Computed values

When gas-phase CH4 activation by Pt(CH3)2(CO)2 through oxidative addition to yield PtH(CH3)3(CO)2 is calculated with transition-state theory with Eckart tunneling on PW6B95-D3(BJ)//ωB97X-D3(BJ) (remark: the same calculation in ωB97M-V missed its lab check on rates; may be far slower at low pressure), the log10 of the rate constant in cm³ molecule⁻¹ s⁻¹ (100 °C, high-pressure limit) is -47.2, the log10 of the rate constant in cm³ molecule⁻¹ s⁻¹ (200 °C, high-pressure limit) is -40.0, the log10 of the rate constant in cm³ molecule⁻¹ s⁻¹ (300 °C, high-pressure limit) is -35.2 and the log10 of the rate constant in cm³ molecule⁻¹ s⁻¹ (400 °C, high-pressure limit) is -31.8.

We ran DFT-PBEsol on O diffusion along the Σ7 (21-30)[0001] symmetric tilt grain boundary in hcp Ru (remark: the same calculation in r2SCAN missed its lab check) and found that its energy of the substitutional O above the most stable state of O there is 0.49 eV and its energy of the interstitial O above the most stable state of O there is 0.00 eV.

When an O atom (bonded to 1 In and 2 Ga at 1.89 to 2.13 Å) in amorphous In-Ga oxide (In:Ga = 1:5) (defect-free, quenched sample 7) is calculated with r2SCAN with semicore states (remark: such values missed their lab check; a learned potential made the glass), the quadrupole coupling C_Q of ¹⁷O is 5.61 MHz.

We ran r2SCAN + T-matrix on the point defect Ir_Ge in zinc-blende GeSi (ordered model, neutral, 1 unpaired electron) (remark: not checked against measurements; leaves out scattering by the defect's spin or reorientation; the real, disordered material conducts heat much less well) and found that its lowest resonant phonon-scattering frequency (sharp or broad, from the scattering phase shifts) is 1.8 THz.

When the band of the bend of OH bonded to Ga (2 modes per cell) at the reacting site before the step Ga-O-H* + HfCl4 → Ga-O-HfCl3* + HCl (earlier: GaMe3 binds at O-H and loses Me as CH4, then H2O replaces the grafted group's Me with OH, releasing CH4 (twice)) on low-cristobalite SiO2(101) (single-silanol coverage: 4.9 nm⁻²) (1.6 nm² cell) is calculated with r2SCAN+rVV10 (remark: such values missed their lab check in r2SCAN+rVV10), the harmonic wavenumber (intensity-weighted mean) is 887 cm-1.

When the V_O-Hf_Ga associate in beta-gallium(III) oxide (No. 12) (on the Ga site with 6 O neighbours at a mean 2.00 Å and the O site with 4 Ga neighbours at a mean 2.01 Å, net spin 1 μB at charge +2 and 0 μB at charge +1, in a metastable form at charge +2 and +1) is calculated with DFT-HSE06 (remark: one charge is never the lowest (negative U); the pair isn't bound at some charges; the host also self-traps holes; such energies were too low in their lab check), the vertical emission energy if radiative (hole capture at charge +1) is 1.05 eV and the vertical photoionization energy (hole release from charge +2) is 3.50 eV.

We ran DFT-r2SCAN on migration of the Zn_Ti–V_Ti pair in Ti2CN (No. 141) (an ordered alloy) (remark: not checked against measurements; activation energies built on it missed their lab check) and found that its migration barrier (in all three dimensions) is 3.86 eV and its top of the highest hop in which the guest moves (above the lowest guest-vacancy pair) is 1.05 eV.

When the V_N-Be_Ga associate in α-gallium nitride (charge +1, spin 1/2, about C3v symmetry, nucleus: Ga with 4 N at 1.94 to 1.97 Å, 5.26 Å from the atom with the most spin, mean of 3 alike) is calculated with DD-PBE0 on HSE06 geometries (remark: this charge is never the stable one; rough, as it's sensitive to the k-mesh; the isotropic part lacks core polarization), the isotropic ⁶⁹Ga hyperfine coupling a is 14.9 MHz and the axial ⁶⁹Ga hyperfine coupling b (A∥ = a + 2b) is 0.55 MHz.

When Zn(C2H5)2* dissociation to Zn(C2H5)* + C2H5* on Ir(111) with 3.1 acac/nm² preadsorbed (1.61 nm² cell, acac: acetylacetonate) is calculated with harmonic transition-state theory on optB88-vdW//rev-vdW-DF2 (remark: the same calculation in rev-vdW-DF2 missed its lab check on clean surfaces' barriers; the layer has a lower arrangement that the search missed; the layer rearranges into a higher form than its reference, and a lower one may exist; the search may have missed a lower arrangement of the layer; getting through the layer probably has a higher barrier; may be too fast, as any rise to the separated fragments isn't counted), the log10 of the reaction probability per collision from the gas (300 °C, if the layer doesn't block it) is -6.8.

We ran HSE06 on r2SCAN+rVV10 geometries on the polar Pca2₁ phase of Hf0.5Zr0.5O2 with 6.25 cat.% Er and compensating vacancies on 1.56% of O sites ((111) film at +2% biaxial strain, one quasi-random Hf15Zr15Er2O63 cell, uniform polarization reversal through the tetragonal structure) (remark: 4f levels left out) and found that its computed band gap (at the transition state) is 5.18 eV.

We ran DFT-PBEsol on S randomly substituted for W in tungsten (No. 229) (12.0 per 100 lattice sites) (remark: not fully relaxed) and found that its shortest distance from S to the nearest S is 2.75 Å, its shortest distance from S to the nearest W is 2.30 Å and its shortest distance from W to the nearest W is 2.54 Å.

We ran r2SCAN+rVV10 on the reaction SiF4(g) → SiF3* + F* (dissociative adsorption; SiF3 goes to the Si atom and F to the C atom) at an atom of a step's edge and the lower terrace's nearest (bare Si and bare C) on stepped (000-1) surface of 4H-SiC (bilayer step height), all other surface sites capped by H (2.62 nm² cell) and found that its Bader charge of the reacting C atom at the transition state is -2.05 e and its Bader charge of the reacting F atom at the transition state is -0.85 e.

When gaseous Ti(CH2tBu)Cl3 (name: trichloro(neopentyl)titanium) is calculated with binary-encounter-Bethe (BEB) theory on Hartree-Fock orbitals with an ωB97M-V threshold (remark: not checked against measurements), the electron-impact ionization rate coefficient (Maxwellian electrons, kT = 2 eV) is 3e-16 m³/s, the electron-impact ionization rate coefficient (Maxwellian electrons, kT = 3 eV) is 3.2e-15 m³/s, the electron-impact ionization rate coefficient (Maxwellian electrons, kT = 5 eV) is 2.6e-14 m³/s and the electron-impact ionization rate coefficient (Maxwellian electrons, kT = 10 eV) is 1.5e-13 m³/s.

We ran r2SCAN+rVV10//rev-vdW-DF2 on SiH3CH3* → CH3* + SiH3* on Si-terminated NbSi2(10-12) with 3.9 N(CH3)2 nm⁻² preadsorbed (1.53 nm² cell) (remark: the same calculation in rev-vdW-DF2 missed its lab check on clean surfaces' barriers; the surface itself rearranges; the layer rearranges into a higher form than its reference, and a lower one may exist) and found that its reverse activation barrier from the separately adsorbed products is 2.20 eV and its energy of the transition state relative to the gas-phase reactant is 1.64 eV.

We ran r2SCAN on HSE06 geometries on the W_Hf-Ca_Hf associate in monoclinic hafnia (charge +1, spin 1/2, about C1 symmetry, nucleus: Hf with 7 O at 2.04 to 2.23 Å, 2.22 Å from the atom with the most spin) (remark: this charge is never the stable one; the isotropic part lacks core polarization) and found that its isotropic ¹⁷⁷Hf hyperfine coupling a is -15.0 MHz and its axial ¹⁷⁷Hf hyperfine coupling b (A∥ = a + 2b) is -0.62 MHz.

We ran PBE0-D3(BJ)/SMD//B3LYP-D4 on the Ge–Ge bond-breaking reaction of N(CH3)4⁺/OH⁻ with GeH(GeH3)2-GeH3, a cluster model for germanium, in water (3 further explicit waters, etchant at 1 mol/L, its parts already together, direct path with no adduct) (remark: this method missed its lab check; no saddle was found, so a constrained structure stands in for it) and found that its Gibbs energy of the first transition state relative to the separated reactants (Ge-O forms and Ge-Ge breaks, 25 °C) is 95.1 kJ/mol.